According to PBEsol, Ga-doped rutile TiO2 (3 Ga on Ti sites and 1 on interstitial sites per 16 f.u.) (minimum-energy configuration among those examined, symmetry P1, at zero applied stress) (remark: not checked against measurements; the rutile cell can't hold a distortion that may lower it) has a lowest optical phonon frequency ω(Γ) for the 49-atom cell with no LO-TO correction of 88 cm^-1 and a frequency of the highest zone-center optical mode (49 atoms per cell, no LO/TO splitting) of 819 cm^-1.
At the LDA level, a SrTiO3–BaTiO3 perovskite superlattice with (111) orientation (2 and 2 cation planes in turn, stress-free, space group Cm, pseudocubic axes a ≤ b ≤ c) (remark: not checked against measurements; the cell is polar, so this may be a frozen ferroelectric's response; omits the quantum motion that keeps real SrTiO3 non-polar) shows a polarization estimated from nominal ionic charges of 13.1 μC/cm².
At the r2SCAN+rVV10//rev-vdW-DF2 level, Hf(NH2)Cl4* → Hf(NH)Cl4* + H* on Hf/N-terminated HfN(100) (remark: the same calculation in rev-vdW-DF2 missed its lab check; the program warned about an electronic state) shows an activation energy from the adsorbed reactant of 1.38 eV.
At the optB88-vdW on rev-vdW-DF2 geometries level, an ordered monolayer of the phosphonic acid C8H19O3P (R-PO(OH)2 → RPO3H* + H*, R = octyl, H* on a surface anion) on bare wurtzite ZnO(10-10) (2.98 molecules per nm², 1 per cell) (remark: this kind of calculation missed its lab check; such changes were mostly too negative) shows a change in work function after coating, taken as the vacuum-level step with band bending neglected of -0.61 eV.
According to r2SCAN+rVV10, a slab model of the orthorhombic Pca21 ZrO2 (111) surface (free-standing, 10 cation layers) (P ∥ c, OH⁻(ads) on the P+ face and H⁺(ads) on the P− face, 1 of each per 46 Å² cell) (remark: the same calculation in HSE06 missed its lab check; sensitive to the arrangement of H; the k-mesh can miss a band edge) has an ionization energy from the bulk VBM at the positive polar surface of 6.96 eV and a depth of the bulk valence band maximum below the vacuum level of the negative polar face of 6.34 eV.
According to PBE0-D3(BJ)/SMD//B3LYP-D4, the aqueous reaction Si(OH)2NH(SiH2NH)3 (ring cluster model of silicon nitride) + HF with Si–N cleavage at Si(OH)2-NH (associative attack at 1 molar etchant, with 3 more water molecules included explicitly) (remark: this method missed its lab check; the change with temperature is unreliable; ωB97M-V's Si-N barriers are far below those from measured etch rates) has a log10(k_Eyring/s⁻¹) per bond at 80 °C with 1 mol/L etchant of 4.0.
According to transition-state theory with Eckart tunneling on r2SCAN-D4//ωB97X-D3(BJ), the addition MoO2I2(g) + HI(g) → MoO(OH)I3(g) (remark: not checked against measurements; part of the path wasn't followed, so the barrier may be higher; may be far slower at low pressure) has a common logarithm of the high-pressure limiting rate coefficient in cm³ molecule⁻¹ s⁻¹ at 100 °C of -19.6, a common logarithm of the high-pressure limiting rate coefficient in cm³ molecule⁻¹ s⁻¹ at 200 °C of -18.5, a common logarithm of the high-pressure limiting rate coefficient in cm³ molecule⁻¹ s⁻¹ at 300 °C of -17.7 and a common logarithm of the high-pressure limiting rate coefficient in cm³ molecule⁻¹ s⁻¹ at 400 °C of -17.1.
According to r2SCAN+rVV10, perovskite SrSnO3 ((001) film at -3% biaxial strain, space group I4/mcm, pseudocubic axes a ≤ b) (remark: not checked against measurements) has a unit cell parameter a of 3.916 Å, a cell length b of 3.916 Å, a c-axis length of 4.170 Å, a V/Z of 63.96 Å3 and an average bond angle at anions shared by neighboring octahedra of 162.0 °.